Simulation summary

C6Br4O6Ru2 (space group C2/m), under an applied pressure of 8 GPa / PBEsol+DMFT / largest screened d-shell local moment in the paramagnetic phase: 0.000 Bohr magnetons / largest equal-time local magnetic moment of any d shell: 1.409 Bohr magnetons
Cu2RhTi (space group I4/mmm), -1.5% axial strain in the [100] direction / r2SCAN / lattice constant c: 8.186 Å / ρ: 8.879 g/cc / average distance from each atom to its closest neighbor: 2.520 Å / min. Cu–1NN distance: 2.520 Å / distance from Cu to its farthest first-shell neighbor: 2.729 Å / mean lateral strain ε_lat: 0.629 %
Ni6Sc2B (space group Fm-3m), +1.6% axial strain in the [110] direction / PBEsol / mean atomic volume: 11.6 Å³/atom
CaK2Cl4 (space group I4/mmm) / PBEsol / CBM effective mass: 0.46 m0
Cu2SrO3 (space group Pmmn) / BLYP / electronic density of states near the Fermi level (within about 0.4 eV): 0.333 states/eV per atom
Al4Mn3PdY2 (space group P-4m2) / HSE12 / calculated band gap Eg: 0.00 eV
Ta2W6NbCr (space group Amm2) / PBEsol / mean atomic volume: 15.8 Å³/atom
SnPtS4 (space group P-3m1) / r²SCAN+rVV10 / CBM effective mass: 0.54 m0
AlAgS2 (space group P42/m) / HSE06+BSE / n at 589 nm including e–h interaction: 2.168; vs measured: AlAgS2 (chalcopyrite, I-42d): refractive index = 2.3
GeSiC2 (space group R3m), under an applied pressure of 1.5 GPa / r²SCAN+rVV10 / unit-cell parameter a: 2.896 Å / lattice constant c: 39.00 Å / ρ: 4.388 g/cc / average distance from each atom to its closest neighbor: 1.837 Å / min. C–1NN distance: 1.503 Å / distance from C to its farthest first-shell neighbor: 1.874 Å
Ga2IrPtBa (space group I-4m2) / HSE06 / electronic density of states near the Fermi level (within about 0.2 eV): 0.309 states/eV per atom
Ag2SrGeS2Se2 (space group P21212) / HSE06 / ΔEf: -0.81 eV/atom